| Crystal | System | Theory | Remark | Result |
|---|---|---|---|---|
| α-cristobalite SiO2(101) with 4.9 F atoms per nm² | ligand transfer F* + HBr → Br* + HF, which hands Br to a top Si atom (originally bonded to 3 O and 1 F), 1.63 nm² cell | HSE06-D3(BJ)//r²SCAN+rVV10 | r2SCAN+rVV10 missed its lab check on barriers | activation barrier relative to the adsorbed state 1.85 eV; transition-state energy relative to the separated reactants 1.60 eV; transition-state energy relative to the adsorbed products 1.30 eV; overall barrier including desorption (largest rise from any state to a later one) 1.85 eV |
| dimerized Ge(100)-(2×1) with one OH at the same end of every dimer in the row and one H at the opposite end | etch step (*Ge)2(*GeH)Ge(OH) + HF(g) → (*Ge)2GeF(OH) + *GeH2 (HF breaking the Ge-Ge dimer bond), at the Ge that starts bonded to O at 1.80, Ge at 2.44, Ge at 2.45 and Ge at 2.51 Å, whose 2.51 Å bond breaks, 1.28 nm² cell | HSE06-D3(BJ)//r²SCAN+rVV10 | r2SCAN+rVV10 missed its lab check on barriers | activation barrier relative to the adsorbed reactants 1.83 eV; transition-state energy relative to the separated reactants 1.09 eV; reverse barrier height 1.52 eV |
| β-Si3N4(0001) surface with 6.0 NH2/nm² and 6.0 NH/nm² | reaction N-SiH2Cl* + NH3 + NH3 → N-SiH2(NH2)* + NH3·HCl (co-reactant's ligand exchange; following N-H* + SiH2Cl2 → N-SiH2Cl* + HCl; the grafted Si is bonded to one NH of the surface), 1.50 nm² cell | HSE06-D3(BJ)//r²SCAN+rVV10 | r2SCAN+rVV10 missed its lab check on barriers | activation barrier relative to the adsorbed state 0.38 eV; transition-state energy relative to the separated reactants -0.30 eV; energy barrier of the reverse surface reaction, from adsorbed products 0.27 eV |
| Si(100)(2×1)-F, one F atop each dimer atom | etch step (*Si)SiF3 + Cl(g) → *Si• + SiClF3(g) (Cl• breaking the last Si-Si back bond; once the site has reacted with 2 F2), 1.18 nm² cell | HSE06-D3(BJ)//r²SCAN+rVV10 with a CCSD(T) cluster correction | this method missed its lab check on barriers; a barrierless path may exist; its electronic state is in doubt; semilocal DFT tends to lower or remove radicals' barriers | activation barrier relative to the adsorbed state 0.49 eV; transition-state energy relative to the adsorbed products 3.15 eV; overall barrier including desorption (largest rise from any state to a later one) 0.49 eV |